{"formula": "(0001) surface of β-Si₃N₄ bearing 6.0 NH₂ and 6.0 NH per square nanometer", "case": "band of the bend of CH bonded to two C (the 5th highest in wavenumber of 9 such; 2 modes per cell) at the reacting site after the step N-H* + SiPh(OMe)3 → N-SiPh(OMe)2* + MeOH, cell area 1.5 nm²", "xc": "r2SCAN+rVV10", "remark": "such values missed their lab check in r2SCAN+rVV10; the product may have lower forms", "harmonic wavenumber of the band's lowest mode [cm-1]": 989, "harmonic wavenumber of the band's highest mode [cm-1]": 1004}
{"formula": "α-cristobalite SiO₂(101) slab bearing 4.9 single silanols (≡Si-OH) per square nanometer of surface", "case": "band of the antisymmetric N-C stretch of CH2 bonded to C and N (mixed with the rock of CH3 bonded to C; 3 modes per cell) at the reacting site after the step O-H* + Hf(NEt2)4 → O-Hf(NEt2)3* + HNEt2, cell area 1.6 nm²", "xc": "r2SCAN+rVV10", "remark": "such values missed their lab check in r2SCAN+rVV10; the product may have lower forms", "harmonic wavenumber of the band's lowest mode [cm-1]": 1141, "harmonic wavenumber of the band's highest mode [cm-1]": 1171, "harmonic wavenumber (as seen by a field normal to the surface) [cm-1]": 1158, "harmonic wavenumber (as seen by a field parallel to the surface) [cm-1]": 1146}
{"formula": "dimerized Si(100) slab (2×1 reconstruction, one terminal H per dimer atom)", "case": "band of the Si-H stretch of SiH bonded to three Si (3 modes per cell) at the reacting site before the step Si-H* + Hf(NEt2)4 → Si-Hf(NEt2)3* + HNEt2, cell area 1.2 nm²", "xc": "r2SCAN+rVV10", "harmonic wavenumber of the band's lowest mode [cm-1]": 2152, "harmonic wavenumber of the band's highest mode [cm-1]": 2160, "harmonic wavenumber (as seen by a field normal to the surface) [cm-1]": 2160, "harmonic wavenumber (as seen by a field parallel to the surface) [cm-1]": 2154}